Calculated properties

r²SCAN+rVV10 gives a surface Rh atom (bonded to 9 Rh, and to C of the adsorbate; level with the adsorbate-free surface's top heavy atom; one of 3 alike) beside reacted ZnMe2 (split into CH3Zn (on Rh) and CH3 (on Rh)) on pristine Rh(111) (1.01 nm⁻² coverage) (remark: other products may be lower) a minimum Rh–Rh bond length of 2.65 Å, a d$_{max}$(Rh–Rh) of 2.72 Å and a Rh–C bond length to the adsorbate of 2.25 Å.